{"compound": "CH2C(O)CHC(CH2)O/Ru(10-11)", "method": "RPBE//rev-vdW-DF2", "remark": "the same calculation in rev-vdW-DF2 missed its lab check", "ΔE_f (vs. CH4(g), H2O(g), H2(g)) [eV]": 6.00}